{"formula": "HgBe3F6", "sg": "Cm", "case": "no spin", "xc": "r2SCAN+rVV10", "volumetric mass density [g cm⁻³]": 3.34, "atomisation energy per atom [eV/atom]": 4.86}
{"formula": "Sr2Pb", "sg": "Pnma, orthorhombic", "xc": "r2SCAN meta-GGA", "volumetric mass density [g cm⁻³]": 5.35, "decomposition energy (negative if stable) [meV per atom]": 33, "atomisation energy per atom [eV/atom]": 2.82}
{"formula": "CoRhSe3", "sg": "Pna2_1, orthorhombic", "xc": "r2SCAN meta-GGA", "volumetric mass density [g cm⁻³]": 7.70, "decomposition energy (negative if stable) [meV per atom]": 52, "atomisation energy per atom [eV/atom]": 3.94}
{"formula": "Li3UO3N", "sg": "Imm2", "xc": "r2SCAN meta-GGA", "volumetric mass density [g cm⁻³]": 6.41, "decomposition energy (negative if stable) [meV per atom]": 32, "atomisation energy per atom [eV/atom]": 5.29}